Calculated properties

* Li3MnO4 (lithium manganate(V)) [Pnma]: r²SCAN+U volume 11 Å3/atom